Computed values

At the HSE06 hybrid DFT level, the point defect Au_Si in 3C-SiC (space group F-43m) (most stable geometry for each charge state) (remark: the spin is unsure; not checked against measurements) shows a min eig(Pij), elastic dipole tensor, q = +1, EF − E_VBM = 0 (positive for expansion) of 6.5 eV, an elastic dipole tensor, middle principal component, q = +1, EF at VBM, positive if the defect expands the lattice of 14.0 eV and a maximum principal elastic dipole, charge +1, EF − E_VBM = 0 (positive for expansion) of 14.0 eV.

According to HSE06 hybrid DFT, the Be_B-As_B associate in cubic BAs (space group F-43m) (most stable geometry for each charge state) (remark: not checked against measurements) has a min eig(Pij), elastic dipole tensor, q = -1, EF − E_VBM = 0 (positive for expansion) of 15.0 eV, an elastic dipole tensor, middle principal component, q = -1, EF at VBM, positive if the defect expands the lattice of 23.2 eV and a maximum principal elastic dipole, charge -1, EF − E_VBM = 0 (positive for expansion) of 24.2 eV.